DFT results

a-SiO₂ (4.1 OH/nm²), reaction O-H* + Ru(EtCp)2 → O-Ru(EtCp)* + EtCpH (Ru(EtCp)2 = bis(ethylcyclopentadienyl)ruthenium) at a full inhibitor layer of hexamethyldisilazane (bound by SiMe3(NHSiMe3) + H* → SiC3H9* + SiC3H11N; 2.8 per nm²), simulation cell cross-section 1.45 nm² | ωB97M-V//r2SCAN+rVV10 (remark: not checked against measurements; from a constrained structure, not a true saddle; one patch of a glass that a learned potential made; the slab has a lower form) | transition-state energy referenced to the reactants at infinite separation: 5.08 eV | energy barrier with respect to the adsorbed state: 5.83 eV